Calculated properties

Crystal  System  Functional  Remark  Adsorbate-induced vacuum level shift relative to the adsorbate-free surface [eV]
β-Si3N4 (0001) facet functionalized with NH2 at 6.0/nm² and NH at 6.0/nm²  adsorbed product of the step N-H* + N-SiCl3* → (N)2SiCl2* + HCl (earlier: SiCl4 binds at N-H and loses Cl as HCl), coverage 0.67 per nm²  r2SCAN on r2SCAN+rVV10 geometries  the product may have lower forms  0.51
dried amorphous SiO2, with strained, exposed Si and 1.4 free OH per nm²  reacted MoOCl4 (inserted into a surface Si-O bond), coverage 0.69 per nm²  r2SCAN on r2SCAN+rVV10 geometries  one small patch, and a learned potential made the glass; the surface is metastable, as it has a lower form; other products may be lower  0.22
bare Si(100), with buckled dimers (p(2×2))  reacted TiBr4 (split into Br3Ti (on Si) and Br (on Si)), coverage 0.85 per nm²  r2SCAN on r2SCAN+rVV10 geometries  other products may be lower  0.06
hydroxylated α-Al2O3(0001), with 15.3 bridging OH per nm²  intact adsorbed GeH2, coverage 0.73 per nm²  r2SCAN on r2SCAN+rVV10 geometries  -  0.60
hydroxylated (-111) facet of m-HfO2 bearing 2.3 terminal and 2.3 bridging OH groups plus 2.3 adsorbed H2O per nm²  reacted HCOOH (split into CHO2 (on Hf) and H (on O)), coverage 0.76 per nm²  r2SCAN on r2SCAN+rVV10 geometries  other products may be lower  -0.01
bare amorphous InGaZnO4  intact adsorbed GaCl3, coverage 0.86 per nm²  r2SCAN on r2SCAN+rVV10 geometries  one small patch, and a learned potential made the glass; partly dissociated, with a bond stretched by over 18%  0.46